Hf₀.₅Zr₀.₅O₂:(La,H) in the polar Pca2₁ phase, 3.12% cation-site La and 1.56% anion-site H (mechanically free, single Zr₁₆Hf₁₅LaO₆₃H SQS, monodomain, long axis as 1, polarization as 3, sign of P taken from the fluorite reference) was studied in r²SCAN (remark: not checked against measurements), where its e33 piezoelectric coefficient equals -1.39 C m⁻², its e31 piezoelectric coefficient equals -1.91 C m⁻², its e32 piezoelectric coefficient equals -1.64 C m⁻², its e15 piezoelectric coefficient equals -0.31 C m⁻² and its e24 piezoelectric coefficient equals 0.63 C m⁻².
ZrO₂:(La,Cl) in the polar Pca2₁ phase, 6.25% cation-site La and 3.12% anion-site Cl (mechanically free, single Zr₃₀La₂O₆₂Cl₂ SQS, monodomain, long axis as 1, polarization as 3, sign of P taken from the fluorite reference) was studied in r²SCAN (remark: not checked against measurements), where its e33 piezoelectric coefficient equals -1.75 C m⁻², its e31 piezoelectric coefficient equals -2.08 C m⁻², its e32 piezoelectric coefficient equals -1.93 C m⁻², its e15 piezoelectric coefficient equals -0.32 C m⁻² and its e24 piezoelectric coefficient equals 0.64 C m⁻².
Within HSE06, polar orthorhombic Hf₀.₅Zr₀.₅O₂ (space group Pca2_1) with 3.12% of the cations replaced by Zn and 3.12% by W (mechanically free, single Hf₁₅Zr₁₅ZnWO₆₄ SQS, monodomain, long axis as 1, polarization as 3, sign of P taken from the fluorite reference) (remark: not checked against measurements) is found to have an e33 piezoelectric coefficient of -1.56 C m⁻², an e31 piezoelectric coefficient of -2.71 C m⁻², an e32 piezoelectric coefficient of -1.80 C m⁻², an e15 piezoelectric coefficient of -0.42 C m⁻² and an e24 piezoelectric coefficient of 0.52 C m⁻².
Within PBEsol, HfO₂:(La,F) in the polar Pca2₁ phase, 12.5% cation-site La and 6.25% anion-site F (mechanically free, single Hf₂₈La₄O₆₀F₄ SQS, monodomain, long axis as 1, polarization as 3, sign of P taken from the fluorite reference) (remark: not checked against measurements) is found to have an e33 piezoelectric coefficient of -1.05 C m⁻², an e31 piezoelectric coefficient of -1.45 C m⁻², an e32 piezoelectric coefficient of -1.07 C m⁻², an e15 piezoelectric coefficient of -0.17 C m⁻² and an e24 piezoelectric coefficient of 0.58 C m⁻².
Within HSE06, (Mg, Hf)-codoped wurtzite AlN (25% and 25% of cation sites, respectively) with the dopants ordered into continuous columns parallel to c (unstrained single-domain Al₂₄Mg₁₂Hf₁₂N₄₈ supercell) (remark: not checked against measurements) is found to have an e33 piezoelectric coefficient of 2.96 C m⁻², an e31 piezoelectric coefficient of -0.82 C m⁻², an e15 piezoelectric coefficient of -0.19 C m⁻² and a piezoelectric modulus e31,f of a laterally clamped film of -2.61 C m⁻².
o-Hf₀.₅Zr₀.₅O₂ (Pca2_1) anion-doped with Se on 6.25% of the anion sublattice (mechanically free, single Hf₁₆Zr₁₆O₆₀Se₄ SQS, monodomain, long axis as 1, polarization as 3, sign of P taken from the fluorite reference) was studied in r²SCAN (remark: not checked against measurements), where its e33 piezoelectric coefficient equals -1.00 C m⁻², its e31 piezoelectric coefficient equals -1.57 C m⁻², its e32 piezoelectric coefficient equals -2.50 C m⁻², its e15 piezoelectric coefficient equals -0.38 C m⁻² and its e24 piezoelectric coefficient equals 0.54 C m⁻².
polar orthorhombic HfO₂ (space group Pca2_1) with 3.12% of the cations replaced by Y and 3.12% by V (mechanically free, single Hf₃₀YVO₆₄ SQS, monodomain, long axis as 1, polarization as 3, sign of P taken from the fluorite reference) was studied in r²SCAN+rVV10 (remark: not checked against measurements), where its e33 piezoelectric coefficient equals -1.64 C m⁻², its e31 piezoelectric coefficient equals -2.41 C m⁻², its e32 piezoelectric coefficient equals -1.80 C m⁻², its e15 piezoelectric coefficient equals -0.39 C m⁻² and its e24 piezoelectric coefficient equals 0.61 C m⁻².
orthorhombic Pca2_1 Hf₀.₅Zr₀.₅O₂ with Al and Ti on 6.25% and 3.12% of the cation sites and compensating V_O on 1.56% of the O sites (mechanically free, single Zr₁₅Hf₁₄Al₂TiO₆₃ SQS, monodomain, long axis as 1, polarization as 3, sign of P taken from the fluorite reference) was studied in HSE06 (remark: not checked against measurements), where its e33 piezoelectric coefficient equals -1.49 C m⁻², its e31 piezoelectric coefficient equals -2.42 C m⁻², its e32 piezoelectric coefficient equals -1.74 C m⁻², its e15 piezoelectric coefficient equals -0.35 C m⁻² and its e24 piezoelectric coefficient equals 0.84 C m⁻².
Within r²SCAN+rVV10, polar orthorhombic Hf₀.₅Zr₀.₅O₂ (space group Pca2_1) with 6.25% of the cations replaced by Ga and 6.25% by P (mechanically free, single Hf₁₄Zr₁₄Ga₂P₂O₆₄ SQS, monodomain, long axis as 1, polarization as 3, sign of P taken from the fluorite reference) (remark: not checked against measurements; functionals disagree widely) is found to have an e33 piezoelectric coefficient of -0.78 C m⁻².
Within PBEsol, polar orthorhombic (Pca21) HfO2 with Y on 6.25% of the cation sites and V on 6.25% of the cation sites (stress-free, one quasi-random Hf28Y2V2O64 cell, single domain, axis 1 the long one and 3 along the polarization as counted from fluorite) (remark: not checked against measurements; functionals disagree widely) is found to have an e33 piezoelectric coefficient of -1.23 C m⁻².
wurtzite ZnO containing 50 at.% calcium relative to total cations (fully relaxed, single Zn₂₄Ca₂₄O₄₈ SQS, single domain) was studied in r²SCAN (remark: not checked against measurements), where its e33 piezoelectric coefficient equals 2.38 C m⁻², its e31 piezoelectric coefficient equals -0.51 C m⁻², its e15 piezoelectric coefficient equals -0.21 C m⁻² and its piezoelectric modulus e31,f of a laterally clamped film equals -2.54 C m⁻².
Mg-Ti co-doped wurtzite GaN with 16.7% Mg and 16.7% Ti on the cation sites ((0001) thin film under +2% biaxial strain, one quasirandom Ga₃₂Mg₈Ti₈N₄₈ supercell, monodomain state) was studied in r²SCAN+rVV10 (remark: not checked against measurements), where its e33 piezoelectric coefficient equals 1.64 C m⁻², its e31 piezoelectric coefficient equals -0.27 C m⁻², its e15 piezoelectric coefficient equals -0.13 C m⁻² and its piezoelectric modulus e31,f of a laterally clamped film equals -0.97 C m⁻².